bare GaAs(110) surface, surface Ga atom (bonded to 3 As, and to O of the adsorbate; 0.3 Å below the adsorbate-free surface's top heavy atom) beside intact adsorbed AlMe2(OiPr), coverage 0.74 per nm² / r2SCAN ΔSCF on r2SCAN+rVV10 geometries (remark: its lab check passed, but had no case like this; its calibration, in a metal, may not carry over) / E$_{B}$(Ga 2p3/2) (adsorbate-free surface E$_{vac}$ = 0, calibrated to one experimental line): 1121.85 eV
β-Ga$_{2}$O$_{3}$ (010) surface without adsorbates, surface Ga atom (bonded to 5 O; 1.8 Å below the adsorbate-free surface's top heavy atom) beside reacted SiH2I2 (split into SiH2 (on O) and 2 × I (on Ga)), coverage 0.73 per nm² / HSE06 ΔSCF on r2SCAN+rVV10 geometries (remark: its lab check passed, but had no case like this; the surface is metastable, as it has a lower form; its calibration, in a metal, may not carry over; other products may be lower) / E$_{B}$(Ga 2p3/2) (adsorbate-free surface E$_{vac}$ = 0, calibrated to one experimental line): 1123.97 eV